Simulation summary

## N on O's site in amorphous In2O3, at an O site originally bonded to In at 2.09 Å, In at 2.14 Å, In at 2.17 Å
HISS results
remark: a learned potential made the glass; not checked against measurements, and a related check on crystals missed; one site in one model
charge-state transition level (+1/-1) under the CBM: 0.24 eV
charge-state transition level (+1/-1) referenced to the VBM: 2.65 eV

## H interstitial defect in amorphous Ga2O3, number of atoms: 180, sample index: 7
DD-PBE0 results
remark: a learned potential made the glass; not checked against measurements
(+1/-1) transition level below the conduction band minimum (most stable site for each charge state, hydride only for charge -1): 0.23 eV
depth of the thermodynamic transition level ε(+1/-1) below the CBM, using the most stable site for each charge: 0.64 eV

## interstitial hydrogen in amorphous InGaZnO4 quenched at 270 K/ps, number of atoms: 168, sample index: 1
DFT (r2SCAN) results
remark: a learned potential made the glass; not checked against measurements; the RPA puts such levels lower in energy
(+1/-1) transition level below the conduction band minimum (most stable site for each charge state, hydride only for charge -1): -0.88 eV
depth of the thermodynamic transition level ε(+1/-1) below the CBM, using the most stable site for each charge: -0.74 eV

## Cl-for-O substitution in amorphous In-Ga oxide with 2 In to every 1 Ga, parent site O, CN = 3: Ga (1.85 Å), In (2.07 Å), In (2.11 Å)
HSE06 (relaxed in HSE06) results
remark: a learned potential made the glass; not checked against measurements; one site in one model; may include the glass's own relaxation
charge-state transition level (+1/-1) under the CBM: -1.49 eV

## an O vacancy in amorphous In-Ga-Zn oxide (In:Ga:Zn = 4:2:3), 168-atom sample no. 3
HSE06 (relaxed in HSE06) results
remark: a learned potential made the glass; not checked against measurements; the RPA puts such levels lower in energy; corrected for the glass's own relaxation
depth of the thermodynamic transition level ε(+2/0) below the CBM, using the most stable site for each charge: -0.32 eV

## nitrogen-on-oxygen substitutional defect in amorphous indium-gallium-zinc oxide (In:Ga:Zn molar ratio of 1:1:4), O site with d(O–Ga) = 1.83 Å, d(O–Zn) = 1.98 Å, d(O–In) = 2.05 Å in the defect-free cell
DD-PBE0 results
remark: a learned potential made the glass; not checked against measurements, and a related check on crystals missed; one site in one model
charge-state transition level (+1/-1) under the CBM: 0.90 eV
charge-state transition level (+1/-1) referenced to the VBM: 2.27 eV

## N-for-O substitution in amorphous Ga-Zn oxide with 1 Ga to every 5 Zn, site: O, original bonds: O–Zn 1.88 Å, O–Zn 1.90 Å, O–Ga 1.98 Å
HSE06 (relaxed in HSE06) results
remark: a learned potential made the glass; not checked against measurements, and a related check on crystals missed; one site in one model; includes a lasting rearrangement of the glass
charge-state transition level (+1/0) under the CBM: 0.47 eV
charge-state transition level (0/-1) under the CBM: 0.77 eV
charge-state transition level (+1/-1) referenced to the VBM: 1.97 eV
charge-state transition level (+1/0) referenced to the VBM: 2.12 eV
charge-state transition level (0/-1) referenced to the VBM: 1.82 eV

## an O vacancy in amorphous In-Zn oxide (In:Zn = 1:5), 150-atom sample no. 1
HISS results
remark: a learned potential made the glass; not checked against measurements; corrected for the glass's own relaxation
depth of the thermodynamic transition level ε(+2/0) below the CBM, using the most stable site for each charge: 0.08 eV

## F-for-O substitution in amorphous Ga-Zn oxide with 1 Ga to every 2 Zn, O site with Ga–O = 1.87 Å and Zn–O = 1.99, 2.20, 2.21 Å before defect formation
hybrid DFT (HSE06) results
remark: a learned potential made the glass; not checked against measurements; one site in one model
charge-state transition level (+1/-1) under the CBM: -0.01 eV

## interstitial O2 molecule in a-InGaZnO of composition In:Ga:Zn = 1:2:1, void-edge site that at charge 0 holds triplet O2 bound end-on to Zn, O–Zn = 2.37 Å, distal O not bonded to a metal
HSE06 (relaxed in HSE06) results
remark: a learned potential made the glass; not checked against measurements, and a related check on crystals missed; one site in one model; includes a lasting rearrangement of the glass
charge-state transition level (0/-2) under the CBM: 0.78 eV
charge-state transition level (0/-1) under the CBM: 0.85 eV
charge-state transition level (-1/-2) under the CBM: 0.71 eV

## interstitial O2 molecule in a-InGaZnO of composition In:Ga:Zn = 1:3:6, at the edge of a void, where it stays an S = 1 O2 molecule at net charge 0, neither O attached to a metal atom
HSE06 (relaxed in HSE06) results
remark: a learned potential made the glass; not checked against measurements, and a related check on crystals missed; one site in one model
charge-state transition level (0/-2) under the CBM: 0.51 eV
charge-state transition level (0/-1) under the CBM: 0.44 eV
charge-state transition level (-1/-2) under the CBM: 0.59 eV

## selenium adatom on free-standing monolayer hexagonal BN
dielectric-dependent range-separated hybrid r2SCAN results
remark: the conduction band edge is a weakly bound state; such values missed their lab check
charge-state transition level (+1/0) under the CBM: 6.60 eV
charge-state transition level (0/-1) under the CBM: 2.84 eV

## nitrogen-on-oxygen substitutional defect in amorphous indium-gallium-zinc oxide (In:Ga:Zn molar ratio of 3:1:1), local environment of the original O: three Zn–O bonds (1.96, 2.06, 2.14 Å), one In–O bond (2.08 Å)
HISS results
remark: a learned potential made the glass; not checked against measurements, and a related check on crystals missed; a single hole may be bound too weakly; one site in one model
charge-state transition level (+1/0) under the CBM: 1.05 eV
charge-state transition level (0/-1) under the CBM: 0.32 eV
charge-state transition level (+1/0) referenced to the VBM: 2.25 eV
charge-state transition level (0/-1) referenced to the VBM: 2.98 eV

## Cl on O's site in amorphous In-Zn oxide (In:Zn = 5:1), at an O site originally bonded to In at 2.04 Å, In at 2.11 Å, In at 2.15 Å
DFT (r2SCAN) results
remark: a learned potential made the glass; not checked against measurements; one site in one model; in a larger cell the conduction band may take its electrons; includes a lasting rearrangement of the glass
charge-state transition level (+1/-1) under the CBM: -1.77 eV

## Cl on O's site in amorphous In-Zn oxide (In:Zn = 1:3), at an O site originally bonded to Zn at 1.97 Å, Zn at 1.99 Å, Zn at 2.06 Å, In at 2.22 Å
DD-PBE0 results
remark: a learned potential made the glass; not checked against measurements; one site in one model
charge-state transition level (+1/-1) under the CBM: -1.19 eV

## fluorine-on-oxygen substitutional defect in amorphous indium-gallium-zinc oxide (In:Ga:Zn molar ratio of 5:1:3), O site with d(O–Ga) = 1.79 Å, d(O–Zn) = 1.88 Å, d(O–In) = 2.10 Å in the defect-free cell
DD-PBE0 results
remark: a learned potential made the glass; not checked against measurements; one site in one model; includes a lasting rearrangement of the glass
charge-state transition level (+1/-1) under the CBM: -0.83 eV

## N on O's site in amorphous In-Ga-Zn oxide (In:Ga:Zn = 1:4:1), mean over sites
DD-PBE0 results
remark: a learned potential made the glass; not checked against measurements, and a related check on crystals missed; a single hole may be bound too weakly
charge-state transition level (+1/0) under the CBM: 1.58 eV
charge-state transition level (0/-1) under the CBM: 1.52 eV
charge-state transition level (+1/0) referenced to the VBM: 2.53 eV
charge-state transition level (0/-1) referenced to the VBM: 2.59 eV

## O-vacancy defect in a-In-Ga-Zn-O of metal composition In:Ga:Zn = 4:1:1 (atomic), number of atoms: 174, sample index: 6
hybrid DFT (HSE06) results
remark: a learned potential made the glass; not checked against measurements; the RPA puts such levels lower in energy
depth of the thermodynamic transition level ε(+2/0) below the CBM, using the most stable site for each charge: -0.38 eV

## O-vacancy defect in a-In-Ga-Zn-O of metal composition In:Ga:Zn = 1:1:2 (atomic), number of atoms: 162, sample index: 5
hybrid DFT (HSE06) results
remark: a learned potential made the glass; not checked against measurements; the RPA puts such levels lower in energy
depth of the thermodynamic transition level ε(+2/0) below the CBM, using the most stable site for each charge: 0.18 eV

## interstitial O in amorphous In-Ga-Zn oxide (In:Ga:Zn = 3:2:1), at a site where it rests at charge 0 as a peroxide ion, with O bonded to Ga at 1.89 Å, Ga at 2.06 Å, and O bonded to Ga at 2.08 Å, In at 2.15 Å, In at 2.34 Å
hybrid DFT (HSE06) results
remark: a learned potential made the glass; not checked against measurements, and a related check on crystals missed; the RPA puts such levels lower in energy; one site in one model
charge-state transition level (0/-2) under the CBM: 0.65 eV

## O_i defect in amorphous Ga-Zn oxide, cation ratio Ga:Zn = 1:1, site forming a peroxide in charge state 0, one O bonded to Ga (1.88 Å) and Zn (1.99 Å), the other to two Zn (1.98 and 1.98 Å)
HISS results
remark: a learned potential made the glass; not checked against measurements, and a related check on crystals missed; a single hole may be bound too weakly; one site in one model
charge-state transition level (0/-1) under the CBM: 0.99 eV
charge-state transition level (-1/-2) under the CBM: 1.70 eV
charge-state transition level (0/-1) referenced to the VBM: 2.47 eV
charge-state transition level (-1/-2) referenced to the VBM: 1.75 eV

## self-trapped holes (a peroxide at charge +2) in amorphous In-Ga-Zn oxide (In:Ga:Zn = 1:3:2), on atoms within a few Å of an O site at the top of the valence band, originally bonded to Zn at 1.89 Å, Zn at 1.98 Å, In at 2.04 Å
DFT (r2SCAN) results
remark: a learned potential made the glass; not checked against measurements, and a related check on crystals missed; one site in one model; the holes would rather be in the valence band
charge-state transition level (+2/0) under the CBM: 1.64 eV
charge-state transition level (+2/0) referenced to the VBM: -0.05 eV

## N-for-O substitution in amorphous Ga-Zn oxide with 5 Ga to every 1 Zn, Ga–O bond distances of 1.82, 1.84 and 1.95 Å at this oxygen site before the defect is introduced
HSE06 (relaxed in HSE06) results
remark: a learned potential made the glass; not checked against measurements, and a related check on crystals missed; one site in one model; may include the glass's own relaxation
charge-state transition level (0/-1) under the CBM: 1.22 eV
charge-state transition level (0/-1) referenced to the VBM: 2.18 eV

## N-for-O substitution in amorphous In-Ga oxide with 1 In to every 1 Ga, parent site O, CN = 3: Ga (1.83 Å), In (2.09 Å), In (2.10 Å)
HISS results
remark: a learned potential made the glass; not checked against measurements, and a related check on crystals missed; one site in one model; includes a lasting rearrangement of the glass
charge-state transition level (+1/-1) under the CBM: 1.69 eV
charge-state transition level (+1/-1) referenced to the VBM: 1.81 eV

## Cl-for-O substitution in amorphous In-Zn oxide with 2 In to every 1 Zn, in place of an O atom that was bonded to four In atoms at 2.05, 2.10, 2.20 and 2.34 Å
hybrid DFT (HSE06) results
remark: a learned potential made the glass; not checked against measurements; one site in one model; includes a lasting rearrangement of the glass
charge-state transition level (+1/-1) under the CBM: -1.60 eV

## N-for-O substitution in amorphous In-Ga oxide with 1 In to every 5 Ga, Ga–O bond distances of 1.84, 1.84 and 1.92 Å at this oxygen site before the defect is introduced
HSE06 (relaxed in HSE06) results
remark: a learned potential made the glass; not checked against measurements, and a related check on crystals missed; one site in one model; includes a lasting rearrangement of the glass
charge-state transition level (+1/0) under the CBM: 0.92 eV
charge-state transition level (+1/-1) referenced to the VBM: 2.19 eV
charge-state transition level (+1/0) referenced to the VBM: 2.34 eV

## nitrogen-on-oxygen substitutional defect in amorphous indium-gallium-zinc oxide (In:Ga:Zn molar ratio of 2:1:3), parent site O, CN = 3: Ga (1.89 Å), In (2.09 Å), In (2.19 Å)
hybrid DFT (HSE06) results
remark: a learned potential made the glass; not checked against measurements, and a related check on crystals missed; a single hole may be bound too weakly; one site in one model; may include the glass's own relaxation
charge-state transition level (+1/0) under the CBM: 0.32 eV
charge-state transition level (0/-1) under the CBM: 0.29 eV
charge-state transition level (+1/0) referenced to the VBM: 1.79 eV
charge-state transition level (0/-1) referenced to the VBM: 1.82 eV

## N on O's site in amorphous In-Ga-Zn oxide (In:Ga:Zn = 2:1:2), at an O site originally bonded to Ga at 1.78 Å, Ga at 1.91 Å, In at 2.15 Å
DD-PBE0 results
remark: a learned potential made the glass; not checked against measurements, and a related check on crystals missed; a single hole may be bound too weakly; one site in one model
charge-state transition level (+1/0) under the CBM: 0.83 eV
charge-state transition level (0/-1) under the CBM: 0.70 eV
charge-state transition level (+1/0) referenced to the VBM: 2.38 eV
charge-state transition level (0/-1) referenced to the VBM: 2.52 eV

## nitrogen-on-oxygen substitutional defect in amorphous indium-gallium-zinc oxide (In:Ga:Zn molar ratio of 2:3:1), original local environment of the O site: 1 Ga at 1.91 Å, 2 Zn at 1.95 and 1.98 Å, 1 In at 2.20 Å
hybrid DFT (HSE06) results
remark: a learned potential made the glass; not checked against measurements, and a related check on crystals missed; a single hole may be bound too weakly; one site in one model
charge-state transition level (0/-1) under the CBM: 1.47 eV
charge-state transition level (0/-1) referenced to the VBM: 1.27 eV

## O_i defect in amorphous In-Ga oxide, cation ratio In:Ga = 1:2, at a site where it rests at charge 0 as a peroxide ion, with O bonded to Ga at 1.95 Å, In at 2.31 Å, In at 2.54 Å, and O bonded to In at 2.19 Å, In at 2.22 Å, In at 2.49 Å
DD-PBE0 results
remark: a learned potential made the glass; not checked against measurements, and a related check on crystals missed; a single hole may be bound too weakly; one site in one model
charge-state transition level (0/-1) under the CBM: 1.88 eV
charge-state transition level (-1/-2) under the CBM: 1.82 eV
charge-state transition level (0/-1) referenced to the VBM: 2.04 eV
charge-state transition level (-1/-2) referenced to the VBM: 2.10 eV